Compound & Symmetry & System & Functional & Result \\
\hline
corundum-type titanium sesquioxide & R-3c, no. 167 & point defect Si_O, 1/24 substitution & r2SCAN meta-GGA & lattice parameter a 5.122 angstrom; lattice parameter c 14.04 angstrom; mean dopant–neighbour distance over the 4 closest atoms 2.298 angstrom; ΔV_atom/V_atom 3.116 % \\
Au2SrSiSe4 & I222, no. 23 & point defect Sb_Se, x_Sb = 6.25% & r2SCAN meta-GGA & lattice parameter a 6.678 angstrom; lattice constant b 7.832 angstrom; lattice parameter c 8.221 angstrom; mean dopant–neighbour distance over the 2 closest atoms 2.567 angstrom; ΔV_atom/V_atom -0.055 % \\
RhWTi2 & - & film, in (110) orientation,, around 9 Å in thickness & DFT (PBEsol) & lattice parameter a 4.371 angstrom; lattice constant b 6.256 angstrom; mean nearest-neighbor separation 2.616 angstrom; thickness d from the bottommost to the topmost atom 6.490 angstrom \\
Sn2In4Au3 & P-3m1, no. 164 & - & r2SCAN meta-GGA & lattice parameter a 4.655 angstrom; lattice parameter c 11.60 angstrom \\